Computed values

Task: estimate the r2SCAN meta-GGA result for a (11-20) slab of hexagonal diamond silicon (15.3 Å film, hydrogen-capped).
Answer: ionisation energy 4.65 eV

Q: What does DFT (PBEsol) give for HfTiSi2 (space group Pmc21)?
A: The volume is 15.7 Å^3/atom.

Task: estimate the PBE+D3(BJ) result for a 2D sheet of InGaSSe (space group P-3m1) (3 layers).
Answer: cleavage energy Ecl 0.30 J/m2

Task: estimate the r2SCAN meta-GGA result for C substituting for N (next to 4 Hf and 2 Zr) in HfZr2N3 (space group I4/mmm) (16.7% C).
Answer: length of lattice vector a 3.240 Å, unit-cell parameter c 13.76 Å, mean dopant-site bond length (CN = 6) 2.291 Å and atomic volume change ΔΩ/Ω0 1.200 %

Q: What does DFT (PBE) give for Y2Sc3In2N7 (space group Imm2)?
A: The length of lattice vector a is 3.320 Å, the unit-cell parameter b is 4.728 Å and the unit-cell parameter c is 22.98 Å.

Q: What does mBJ give for SnSi4C5 (space group R3m)?
A: The calculated widest band gap in the vicinity of the Fermi level is 1.476 eV and the calculated energy separation between the highest filled and lowest empty states is 1.476 eV.

Q: What does DFT (PBE) give for the (100) surface of orthorhombic NiGe (space group Pnma) (5.4 Å film)?
A: The WF is 4.45 eV.

Q: What does PET-OMat-S (machine-learned potential) give for Mo3W3CoIr (space group R3)?
A: The shear modulus (VRH average) is 100.3 GPa, the aggregate Young's modulus Y (VRH) is 267.4 GPa, the highest zone-center phonon frequency of the computed cell is 280.3 cm⁻¹ and the mixing enthalpy with respect to Pm-3 Mo6CoIr and Pm-3 W6CoIr is -4.552 meV atom⁻¹.

Q: What does DFT (PBE) give for Ta2Nb3N5 (space group P-6m2)?
A: The length of lattice vector a is 2.957 Å and the unit-cell parameter c is 14.45 Å.

Q: What does DFT (PBEsol) give for HfZr2N4 (space group I-42d)?
A: The static relative permittivity is 17.2.

Q: What does DFT (PBE) give for a neutral Sn vacancy defect (3-fold site) in Sn2CGe (space group R3m) (28-atom cell, from the pure elements)?
A: The ΔEf is 2.00 eV.

Q: What does MACE-MPA-0 (machine-learned potential) give for SnGeSi4O12 (space group C2)?
A: The volume is 14.3 Å^3/atom.

Q: What does PBEsol+D3 give for BiSbTe3 (space group C2/m) (remark: doubtful: the gap is so narrow that the bands may be crossed or inverted)?
A: The calculated direct band gap is 0.078 eV.

Q: What does DFT-LDA give for C replacing N (site 5 of 8) in Ge3Si3N8 (space group Cc) (1 in 16)?
A: The total magnetic moment per cell is 1 μ_B and the maximum site-projected spin moment is 0.389 μ_B.

Q: What does DFT (PBE) give for Ga5AlAs6 (space group C222)?
A: The volume is 23.7 Å^3/atom.

Task: estimate the DFT (PBE) result for a (0 0 1) slab of AgFeAs (space group P4/nmm) (12.2 Å film) (remark: doubtful).
Answer: average DOS within approximately ±0.2 eV of the Fermi level 0.504 states/eV per atom